## TiIrSi (Pnma, no. 62), point defect $\mathrm{Sn_{Ir}}$, 1 in 8
OFR2 results
remark: doubtful: it includes the strain energy of another functional's geometry
substitution energy: 3.20 eV